DFT results

At the LAK on r2SCAN geometries level, an O atom (bonded to 2 Ga and 1 Zn; 3.57 Å from the defect) at an O vacancy (charge 0; the missing O was bonded to 1 In, 1 Ga and 1 Zn; nearest metals Ga at 1.5 Å, Zn at 1.8 Å, In at 1.8 Å, In at 3.4 Å and Zn at 3.4 Å) in amorphous InGaZnO4 (cooled at 3 K/ps) (remark: such values missed their lab check; a learned potential made the glass) shows a ¹⁷O quadrupolar coupling constant C_Q of 4.21 MHz.